Simulation summary

compound & space group & case & functional & Bader charge of As (ground state) [e] & change in the Bader charge of As (from the perfect crystal) [e] \\
\hline
zinc-blende gallium(III) arsenide & F-43m & $\mathrm{Hf_{Ga}}$, charge +1, atom: As with 4 Ga at 2.45 to 2.46 Å, 4.7 Å from the defect & r²SCAN & -0.66 & 0.01 \\